DFT results

HSE06 hybrid DFT predicts that Ta_i in beta-trisilicon tetranitride (#176) (charge +3, spin 1, about S6 symmetry, nucleus: Si with 4 N at 1.73 to 1.75 Å, 5.77 Å from the atom with the most spin, mean of 6 alike) has a Voronoi spin population of the atom of 0.000 electrons.
rev-vdW-DF2 gives the loss of one H atom from adsorbed CH3OH to the Mo(321) surface, leaving CH3O* and H* (remark: this method missed its lab check) a barrier height from the adsorbed reactant to the transition state of 0.30 eV and a saddle-point energy with respect to the gaseous reactant of -0.74 eV.
r²SCAN+rVV10 predicts that an N atom (in C8H25N4Zr; bonded to H, 2 C and Zr; donating an H bond to O) of reacted Zr(NMe2)4 (turned into C8H25N4Zr (with H from the slab, on O)) on dimerized Si(100) (2×1) fully covered by OH/H pairs, one per dimer, with the OH groups in line along one side of the row (at a coverage of 0.85/nm²) (remark: other products may be lower) has a N-H bond distance of 1.02 angstrom, a N-C bond distance of 1.47 angstrom, a N-Zr bond distance of 2.46 angstrom, a H···A contact length of the donated hydrogen bond (A = O) of 2.10 angstrom and a height along the surface normal, measured from the adsorbate-free slab's topmost heavy atom of 1.9 angstrom.
DFT-LDA predicts that zinc-blende-type Al0.67Sc0.33N alloyed with Mg and Ti at cation fractions of 2.08% and 2.08%, respectively (fully relaxed, single Al30Sc16TiMgN48 SQS) (remark: not checked against measurements) has an a-axis lattice constant of 4.506 angstrom.